cubic NiAl(110) covered by rutile RuO2(110) by r²SCAN+rVV10 -> ideal work of separation (W_sep) 2.62 J m⁻², shortest interatomic distance across the interface 1.72 angstrom, contact potential difference Φ(RuO2) − Φ(NiAl) 0.60 eV
tetragonal InGaAs2(112) [zincblende (110)] covered by tetragonal CdGeAs2(110), fit 2 by r²SCAN+rVV10 -> ideal work of adhesion 1.38 J m⁻², shortest interatomic distance across the interface 2.44 angstrom, potential energy step across the interfacial dipole layer 0.04 eV
hexagonal Ta2GaC(0001) covered by hexagonal LaZn5(0001) by r²SCAN+rVV10 -> ideal work of separation (W_sep) 4.36 J m⁻², shortest interatomic distance across the interface 2.73 angstrom, contact potential difference Φ(LaZn5) − Φ(Ta2GaC) -0.31 eV
Cu(001) on PdCoO2(01−11) (delafossite structure) by r²SCAN+rVV10 (remark: this method failed its lab check) -> separation work 2.26 J m⁻², interfacial work of adhesion (bounded above by 2γ of the metal) 2.26 J m⁻², θc 83 deg
C2/m NbAs2(001) on C2/m Ni3Sn4(20-1) by r²SCAN+rVV10 -> ideal work of separation (W_sep) 2.27 J m⁻², shortest interatomic distance across the interface 2.38 angstrom, contact potential difference Φ(NbAs2) − Φ(Ni3Sn4) -0.43 eV
R-3m Bi(01-12) on I-42d AgAlTe2(101) by r²SCAN+rVV10 (remark: this method failed a lab check: work of separation) -> ideal work of separation (W_sep) 0.38 J m⁻²
cubic MgS(100) covered by scheelite-type SrZnF4(001) by r²SCAN+rVV10 -> ideal work of separation (W_sep) 1.30 J m⁻², shortest interatomic distance across the interface 1.96 angstrom, dipole potential step across the interface 0.73 eV
tetragonal MgF2(101) covered by orthorhombic SiS2(100) by r²SCAN+rVV10 -> ideal work of separation (W_sep) 0.17 J m⁻², shortest interatomic distance across the interface 2.90 angstrom, dipole potential step across the interface -0.46 eV
P4/mmm CoPt(100) on Fm-3m CeO2(110) by r²SCAN+rVV10 (remark: this method failed a lab check: work of separation) -> ideal work of separation (W_sep) 2.42 J m⁻²
trigonal Ag2BaS2(10-11) covered by cubic NdSe(100) by r²SCAN+rVV10 (remark: this method failed a lab check: work of separation) -> ideal work of separation (W_sep) 0.88 J m⁻²
tetragonal ZrO2(001) covered by rhombohedral ZnPdF6(01-12) by r²SCAN+rVV10 -> ideal work of separation (W_sep) 1.13 J m⁻², shortest interatomic distance across the interface 1.94 angstrom, dipole potential step across the interface 0.79 eV
Fm-3m CoSi2(111) on P-3m1 SnSe2(0001) by r²SCAN+rVV10 (remark: this method failed a lab check: work of separation) -> ideal work of separation (W_sep) 1.21 J m⁻²
monoclinic YTaO4(001) covered by tetragonal ZnGeP2(100) by r²SCAN+rVV10 -> ideal work of separation (W_sep) 0.92 J m⁻², shortest interatomic distance across the interface 1.91 angstrom, dipole potential step across the interface 0.15 eV
monoclinic HfS3(001) covered by ferroelectric orthorhombic HfO2(110) by r²SCAN+rVV10 -> ideal work of separation (W_sep) 0.62 J m⁻², shortest interatomic distance across the interface 2.88 angstrom, dipole potential step across the interface 0.61 eV
rhombohedral Ga2O3(0001) covered by trigonal Mg4Ta2O9(0001) by r²SCAN+rVV10 -> ideal work of separation (W_sep) 2.97 J m⁻², shortest interatomic distance across the interface 2.06 angstrom, dipole potential step across the interface -2.80 eV
Au(111) on anti-rutile-type Ti2N(111) by r²SCAN+rVV10 (remark: this method failed its lab check) -> separation work 2.61 J m⁻², θc 0 deg
Bi(0001) on HfO2(100) (polar orthorhombic hafnia structure) by r²SCAN+rVV10 (remark: this method failed a lab check: a work of adhesion's change between two substrates) -> separation work 0.41 J m⁻², interfacial work of adhesion (bounded above by 2γ of the metal) 0.41 J m⁻², θc 72 deg
cubic La2Hf2O7(110) covered by α-W(110) by r²SCAN+rVV10 (remark: this method failed a lab check: work of separation) -> ideal work of separation (W_sep) 1.14 J m⁻²
β-YSF(10-10) covered by cubic SrTiO3(110) by r²SCAN+rVV10 -> ideal work of separation (W_sep) 1.21 J m⁻², shortest interatomic distance across the interface 1.94 angstrom, dipole potential step across the interface -1.34 eV
tetragonal ZnSiAs2(110) covered by β-Mg2Si(110) by r²SCAN+rVV10 -> ideal work of separation (W_sep) 1.29 J m⁻², shortest interatomic distance across the interface 2.44 angstrom, dipole potential step across the interface -0.73 eV
F-43m GaAs(110) on R-3 CaSnF6(01-12) by r²SCAN+rVV10 -> ideal work of separation (W_sep) 0.49 J m⁻², shortest interatomic distance across the interface 2.10 angstrom, dipole potential step across the interface 0.60 eV
cubic GaAs(110) covered by tetragonal ZnSiAs2(110) by r²SCAN+rVV10 -> ideal work of adhesion 1.71 J m⁻², shortest interatomic distance across the interface 2.39 angstrom, potential energy step across the interfacial dipole layer 0.10 eV
cubic CeO2(110) covered by cubic AlAs(110) by r²SCAN+rVV10 -> ideal work of separation (W_sep) 1.89 J m⁻², shortest interatomic distance across the interface 1.77 angstrom, dipole potential step across the interface 2.11 eV
hexagonal CdS(10-10) covered by cubic FeCo(110) by r²SCAN+rVV10 (remark: this method failed a lab check: work of separation) -> ideal work of separation (W_sep) 1.63 J m⁻²